Within LDA, HfTaFe$_4$ (P$\bar{3}$m1) (remark: doubtful: it includes the strain energy of another functional's geometry) is found to have a formation enthalpy of -0.25 eV/atom.
LaMnSbO$_6$ (P312) was studied in rVV10+U, where its bulk modulus equals 134 GPa.
K$_2$NbRuO$_6$ (Fm$\bar{3}$m) was studied in LDA, where its mean density of states in a window of roughly ±0.2 eV centred on E$_F$ equals 0.526 states/eV per atom.
Within r²SCAN+D3(BJ), Ga$_6$P$_2$AsSb$_3$ (P3m1) is found to have a mean atomic volume of 24.5 Å³/atom.
VTaO4 (P2/c) was studied in r2SCAN, where its isotropic shear modulus μ (Hill approximation) equals 85.39 GPa, its Hill Young's modulus E$_H$ equals 226.9 GPa, its maximum spin magnetic moment on a single atom equals 1.635 Bohr magnetons, its isotropic Poisson ratio (VRH) equals 0.329, its longitudinal acoustic velocity (polycrystalline average) equals 6.674 km s⁻¹ and its transverse acoustic velocity v$_T$ in polycrystalline form equals 3.370 km s⁻¹.
Within LDA, Ag2ZnSiSe2Te2 (C2) (remark: doubtful: it includes the strain energy of another functional's geometry) is found to have a formation enthalpy of -0.06 eV/atom.
NbW$_7$ (P4/mmm) was studied in OFR2, where its computed bandgap equals 0.00 eV.
Within r2SCAN, Ti5Cr3 (P4/mmm) is found to have a volumetric mass density of 5.537 g/cm3, a mean nearest-neighbour distance of 2.568 Å, a unit-cell edge length a of 3.070 Å, a unit-cell parameter c of 12.58 Å and an average first-shell bond length around the Ti site of 2.871 Å.